Calculated properties

Within B3LYP-D4/C-PCM with 12 explicit outer waters, [In(C3H6NO3)(H2O)4]²⁺(aq) (octahedral, singlet, ligand bound by 1 amine N and 1 carboxyl O, protonated at alcohol O; ligand, in any protonation state: L-serinate) is found to have a mean In–O_carboxyl distance of 2.195 angstrom, a mean coordination bond length ⟨In–N(amine)⟩ of 2.270 angstrom, a mean In–O(H2O) bond length of 2.192 angstrom, a number of H-bonds donated by the solute to the outer waters of 8 and a number of H-bonds accepted from outer-shell waters of 2.